First-principles data

LC-ωPBE-D3(BJ)/SMD//B3LYP-D4 gives the aqueous cleavage of the Si-O bond of Si(OH)2-O in the ring Si(OH)2O(SiH2O)3 (a cluster model of SiO2) by H2PO4⁻ (3 further explicit waters, etchant at 1 mol/L, associative path) (remark: this method missed its lab check) a Gibbs energy of the reactant complex relative to the separated reactants (25 °C) of 6.3 kJ/mol, a Gibbs energy of the first transition state relative to the separated reactants (Si-O forms, 25 °C) of 41.4 kJ/mol, a Gibbs energy of the first intermediate relative to the separated reactants (adduct, 25 °C) of 33.9 kJ/mol, a Gibbs energy of the second transition state relative to the separated reactants (H transfer, 25 °C) of 61.9 kJ/mol, a Gibbs energy of the second intermediate relative to the separated reactants (adduct, 25 °C) of 62.8 kJ/mol and a Gibbs energy of the product complex relative to the separated reactants (25 °C) of 2.8 kJ/mol.
DFT-LDA predicts that GdScO₃ (perovskite) ((110) film at -2% biaxial strain, space group Pnma, pseudocubic axes a ≤ b) (remark: the same calculation in r2SCAN+rVV10 missed its lab check; r2SCAN+rVV10 missed a lab check of how strain shifts anatase's soft mode) has a soft-mode frequency along a of 173 cm-1, a soft-mode frequency along b of 173 cm-1, a soft-mode frequency along c of 136 cm-1, a soft-mode share of the ionic permittivity along a of 0.28, a soft-mode share of the ionic permittivity along b of 0.28 and a soft-mode share of the ionic permittivity along c of 0.62.
RPBE//rev-vdW-DF2 predicts that the reaction SiH2Cl2* → SiHCl2* + H* on Ni/Si-terminated NiSi(111) precovered with 8.6 CO per nm² (1.16 nm² cell) (remark: not checked against measurements; the surface itself rearranges; the layer rearranges into a higher form than its reference, and a lower one may exist) has a reaction energy (each species adsorbed separately) of 0.27 eV.
r²SCAN+rVV10 on r²SCAN geometries gives one impact of a neutral 25 eV Kr atom on Si(100)-(2×1) with F-saturated dimers (1 F on each dimer Si) (incident along the normal, aimed at a point 0.1 Å from the highest Si atom, on a line that passes 0.59 Å from F 1.5 Å above the top and 0.10 Å from Si at the top, slab at 0 K, at the moment of the greatest force on the projectile) (remark: not checked against measurements; one trajectory, not a mean) a potential energy (relative to the slab at rest and the projectile far away) of 5.54 eV.